DFT results

crystal	symmetry	system	method	work function [eV]
Zr4AsN2S	P-6m2	(11-20) slab, 8.4 Å thick film	DFT-PBEsol	3.32